[r²SCAN+rVV10] BiSF (Pnma): root-mean-square displacement of Bi along one axis at 0 K = 0.037 angstrom, root-mean-square displacement of S along one axis at 0 K = 0.051 angstrom, root-mean-square displacement of F along one axis at 0 K = 0.068 angstrom